Computed values

[r2SCAN meta-GGA] Ca2ZnSn2 (space group C2/m): absorptive part of the interband relative permittivity at 3 eV = 18, absorptive part of the interband relative permittivity at 5 eV = 5.3
[r2SCAN meta-GGA] Mg₄P₂O (space group I4/mmm): B/G = 1.46, longitudinal sound velocity = 8.04 km s⁻¹, transverse speed of sound = 4.81 km s⁻¹, mean sound velocity vm = 5.32 km s⁻¹, Debye temp. = 636 K, minimum phonon thermal conductivity = 1.6 W m-1 K-1